Simulation summary

* product complex of the gas-phase ligand exchange Rh(acac)(cod) + SiH2I2 → Rh(cod)I + SiH2IOC(CH3)(CHC(CH3)(O)), singlet; acac: acetylacetonate, cod: 1,5-cyclooctadiene: ωB97X-D3(BJ) Rh-O distance (bond that the reaction breaks) 3.57 Å, Rh-O Mayer bond order (bond that the reaction breaks) 0.00, Si-I distance (bond that the reaction breaks) 3.74 Å, Si-I Mayer bond order (bond that the reaction breaks) 0.06, Rh-I distance (bond that the reaction forms) 2.64 Å, Rh-I Mayer bond order (bond that the reaction forms) 0.72